Simulation summary

compound, space group, system, theory, remark, result
ScInGa2N4, P1, -, PET-MAD-S 1.6 (machine-learned potential), -, mixing energy relative to InGaN2 and ScGaN2 in the Cm structure 14.62 meV/atom
(11-20) HgKAs surface, P6_3/mmc, 6.8 Å thick film, r2SCAN meta-GGA, -, ⟨dNN⟩ 2.807 Å; vertical distance between the film's topmost and bottommost nuclei 5.013 Å; separation of the closest pair of atoms 2.511 Å
(11-20) SnGe2 surface, P3m1, 4.3-Å-thick slab passivated with hydrogen, DFT (PBEsol), -, ionization potential 4.91 eV
(001) D0a AlCu3 surface, -, 9.0 Å thick film, DFT (PBE), -, work function Φ 4.51 eV
AuCu3OS, R3m, "(11-20) surface, 6.6 Å film", DFT (PBE), -, electron affinity (EA) 4.19 eV
(0001) Sn3Rb surface, P6_3/mmc, 8.1 Å thick film, DFT (PBEsol), doubtful, DOS near EF (about ±0.2 eV) 0.398 states/eV per atom
MgZnGeO4, Imma, "Au substituting for Zn, 1 in 4", revPBE+D3(BJ), doubtful: it includes the strain energy of another functional's geometry, substitution energy 4.94 eV
(11-20) alpha-AlH3 surface, -, 4.5 Å thick film, r2SCAN+D3(BJ), doubtful: it includes the strain energy of another functional's geometry, surface energy 0.75 J m⁻²
Ni5Pt3Si8, Pm, "Au_Ni (site 5 of 5), 1-in-10 replacement", DFT-LDA, doubtful: it includes the strain energy of another functional's geometry, substitution energy 1.69 eV
(11-20) ordered In0.5Ga0.5N surface, P3m1, 6.7 Å thick film, DFT (PBEsol), -, ionization potential 5.53 eV
ordered In0.5Ga0.5Te, P6_3mc, "nanosheet, 1L", r2SCAN+D3(BJ), doubtful, ionization potential 5.53 eV
AlGa2N3, Imm2, -, r2SCAN meta-GGA, -, a 3.151 Å; cell parameter along the b axis 9.452 Å; c 4.451 Å
In2AlSe3, -, sheet, PET-MAD-S 1.6 (machine-learned potential), -, formation energy from the elements -0.72 eV/atom
(11-20) ordered Sr0.5Ca0.5F2 surface, R-3m, 7.9 Å thick film, DFT (PBEsol), -, surface energy 0.56 J m⁻²
(0001) Fe2S3 surface, R-3c, 7.0 Å thick film, DFT (PBE), doubtful, DOS near EF (about ±0.4 eV) 1.226 states/eV per atom
Al5Cu, Cmmm, "Va_Cu^0, periodic cell with 36 atoms", DFT (PBEsol), -, DOS near EF (about ±0.4 eV) 0.388 states/eV per atom